Compound; Case; Theory; Remark; Result
bare AlN(10-10); "C atom (in C10H24N3W; bonded to 3 H and C; one of 6 alike) of reacted W(NtBu)2(NMe2)2 (split into C10H24N3W (on Al and N) and C2H6N (on Al)), coverage 0.59 per nm²"; r2SCAN ΔSCF on r2SCAN+rVV10 geometries; "its lab check passed, but had no case like this; other products may be lower"; C 1s binding energy (referenced to the vacuum level of the adsorbate-free surface, calibrated to one measured line) 290.00 eV
clean a-HfO2 slab; C atom (bonded to 3 H and O) of intact adsorbed MeOH, 0.84 nm⁻² coverage; PBEsol ΔSCF on r2SCAN+rVV10 geometries; "its lab check passed, but had no case like this; one small patch, and a learned potential made the glass; at best metastable, as a reacted form is lower"; C 1s binding energy (referenced to the vacuum level of the adsorbate-free surface, calibrated to one measured line) 292.05 eV
amorphous SiO2 surface at a coverage of 4.1 F atoms per nm²; "C atom (bonded to 3 H and C; one of 2 alike) of intact adsorbed Hf(MeCp)2Me(OMe), 0.69 nm⁻² coverage"; r2SCAN ΔSCF on r2SCAN+rVV10 geometries; "its lab check passed, but had no case like this; one small patch, and a learned potential made the glass; the surface is metastable, as it has a lower form; partly dissociated, with a bond stretched by over 18%"; C 1s binding energy (referenced to the vacuum level of the adsorbate-free surface, calibrated to one measured line) 290.73 eV
hydroxylated anatase TiO2(001), with 4.7 terminal OH per nm²; "C atom (in C6H16N2Ti; bonded to 3 H and C; one of 2 alike) of the adsorbed product of the step O-H* + O-Ti(NEtMe)3* → (O)2Ti(NEtMe)2* + HNEtMe (earlier: Ti(NEtMe)4 binds at O-H and loses NEtMe as HNEtMe), coverage 0.78 per nm²"; r2SCAN ΔSCF on r2SCAN+rVV10 geometries; "its lab check passed, but had no case like this; the real surface's full reconstruction is left out; the product may have lower forms"; C 1s binding energy (referenced to the vacuum level of the adsorbate-free surface, calibrated to one measured line) 290.28 eV
hydroxylated m-ZrO2(-111) slab with 4.5 bridge-bonded OH per nm² of surface; "C atom (bonded to 2 H, C and Al; C-C 1.53 Å, C-Al 2.01 Å) of intact adsorbed AlEt3, 0.75 nm⁻² coverage"; HSE06 ΔSCF on r2SCAN+rVV10 geometries; "its lab check passed, but had no case like this; a bond of the surface opens"; C 1s binding energy (referenced to the vacuum level of the adsorbate-free surface, calibrated to one measured line) 287.76 eV
Ru(0001) surface with a monolayer of hydrogen adsorbed at fcc hollow sites; "C atom (in a molecule with no bond to the surface; bonded to 2 H, C and Ga; one of 3 alike) of intact adsorbed GaEt3, 0.99 nm⁻² coverage"; PBEsol ΔSCF on r2SCAN+rVV10 geometries; its lab check passed, but had no case like this; binding energy of the C 1s photoemission line (zero at the Fermi level, calibrated using one measured line) 283.17 eV
hydroxylated α-Al2O3(0001) surface with 15.3 bridging OH groups per nm²; "C atom (in C9H24N3Zr; bonded to 3 H and N; one of 3 alike) of the adsorbed product of the step O-H* + Zr(NEtMe)4 → O-Zr(NEtMe)3* + HNEtMe, 0.73 nm⁻² coverage"; PBEsol ΔSCF on r2SCAN+rVV10 geometries; "its lab check passed, but had no case like this; the product may have lower forms"; C 1s binding energy (referenced to the vacuum level of the adsorbate-free surface, calibrated to one measured line) 289.33 eV
bare β-Si3N4(0001); "C atom (in C6H17N2Si; bonded to 2 H and Si, and to Si of the surface) of reacted SiMe2(NMe2)2 (split into C6H17N2Si (on N and Si) and H (on N)), coverage 0.67 per nm²"; PBEsol ΔSCF on r2SCAN+rVV10 geometries; "its lab check passed, but had no case like this; the surface is metastable, as it has a lower form; other products may be lower"; C 1s binding energy (referenced to the vacuum level of the adsorbate-free surface, calibrated to one measured line) 289.42 eV
clean (100) surface of germanium with p(2×2) ordering of buckled dimers; "C atom (bonded to H and 2 C; one of 4 alike) of intact adsorbed benzotriazole, 0.78 nm⁻² coverage"; PBEsol ΔSCF on r2SCAN+rVV10 geometries; "its lab check passed, but had no case like this; less sure, as electrons probably drifted into a level that the hole pulls down"; C 1s binding energy (referenced to the vacuum level of the adsorbate-free surface, calibrated to one measured line) 290.41 eV
clean Al(111); "C atom (in CH2; bonded to 2 H, and to 2 Al of the surface) of the adsorbed product of the step Me* → CH2* + H* (earlier: Me is adsorbed alone), 0.91 nm⁻² coverage"; PBEsol ΔSCF on r2SCAN+rVV10 geometries; "its lab check passed, but had no case like this; the product may have lower forms"; binding energy of the C 1s photoemission line (zero at the Fermi level, calibrated using one measured line) 282.73 eV
clean Co(0001); "C atom (bonded to H, 2 C and Co; one of 2 alike) of intact adsorbed CoCp2, 1.19 nm⁻² coverage"; r2SCAN ΔSCF on r2SCAN+rVV10 geometries; "its lab check passed, but had no case like this; partly dissociated, with a bond stretched by over 18%; at best metastable, as a reacted form is lower"; binding energy of the C 1s photoemission line (zero at the Fermi level, calibrated using one measured line) 284.09 eV
Si(100)-(2×1), with one H on each dimer atom; "C atom (in C5H12CuNO; bonded to H, O and 2 C) of the adsorbed product of the step Si-H* + Cu(dmap)2 → Si-Cu(dmap)* + Hdmap (dmap = 1-dimethylamino-2-propoxo), coverage 0.85 per nm²"; PBEsol ΔSCF on r2SCAN+rVV10 geometries; "its lab check passed, but had no case like this; the product may have lower forms"; C 1s binding energy (referenced to the vacuum level of the adsorbate-free surface, calibrated to one measured line) 290.46 eV